DFT results

DFT-PBE gives Zr₂VN₃ [I4/mmm, tetragonal] a crystallographic density D_x of 6.720 g/cm3, a mean NN distance of 2.176 Å, an a-axis lattice constant of 3.178 Å, a c-axis lattice parameter of 13.48 Å and an average distance from the V site to its 6 nearest neighbors of 2.239 Å. MACE-MPA-0 (machine-learned potential) predicts that Ti₂BiKO₆ [C2/m, monoclinic] has a formation energy of -2.56 eV per atom. PBE+D3(BJ) predicts that MgCd2ZnSe4 [P1] has an energy per atom referenced to the Amm2 atomic arrangement of 2.528 meV per atom. PBE+D3(BJ) predicts that AgH₄InO₄ [P2/m, monoclinic] has a cell volume per atom of 10.2 A^3/atom. GW (G0W0 from PBEsol) gives orthorhombic tridymite (SiO₂) [C222₁, orthorhombic] a calculated E_gap of 8.77 eV. As measured, SiO2 (hexagonal, P3121) has a band gap of 8.9 eV (direct). MACE-MPA-0 (machine-learned potential) predicts that C₅Si₉ [R3m, rhombohedral] has a Voigt–Reuss–Hill shear modulus of 68.46 GPa, an isotropic Young's modulus in the Voigt–Reuss–Hill (VRH) scheme of 177.5 GPa, a C11 of 241.6 GPa, a C12 of 70.72 GPa, a C13 of 108.7 GPa and a C33 of 253.3 GPa. DFT-PBEsol predicts that Sn₂Hg₂S₃Te [Pmmm, orthorhombic] has a density of states N(E) averaged over approximately E_F ± 0.2 eV of 0.313 states/eV per atom. DFT-r2SCAN predicts that TiZrSe4 [R-3m] (at 10 GPa) has an a-axis lattice constant of 4.809 Å, a c-axis lattice parameter of 34.31 Å, a crystallographic density D_x of 6.595 g/cm3, a mean NN distance of 2.569 Å and a first-shell ⟨d⟩ at the Se site of 2.967 Å. LAK predicts that PtPb3P2 [P1] has a density of states N(E) averaged over approximately E_F ± 0.4 eV of 0.301 states/eV per atom. DFT-PBEsol gives an isolated sheet of SnGeSe₂ (remark: doubtful) an ionization potential (IP) of 4.54 eV. DFT-r2SCAN gives Cu₂ThH₂ [P6/mmm, hexagonal] a density of states N(E) averaged over approximately E_F ± 0.2 eV of 0.464 states/eV per atom. PBE+D3(BJ) gives WTaS₂Se₂ [P3m1, trigonal] (+3% biaxial strain in the (0001) plane, other dimensions held) a density of states N(E) averaged over approximately E_F ± 0.2 eV of 0.434 states/eV per atom, a ΔE vs. the undeformed cell of 25.23 meV per atom and an average in-plane stress (σ_xx + σ_yy)/2 (tensile > 0) of 6.708 GPa.